Compound, Symmetry, System, Method, Result
tetragonal LiScCoH₅, P4/nmm, "Hf-on-Sc substitution, 1 in 4", GGA-PBE, "a 4.498 angstrom; c-axis length 6.607 angstrom; doped-site bond distance d_avg, averaged over the 8 nearest neighbours 2.150 angstrom; per-atom volume change ΔV/V0 0.025 %"
orthorhombic ReCoB, Pnma, "(100)-oriented surface, 5.6 Å film", GGA-PBEsol, nearest-neighbor distance averaged over all atoms 2.092 angstrom; slab thickness d between the centres of the outermost atoms 4.942 angstrom; shortest interatomic distance 1.964 angstrom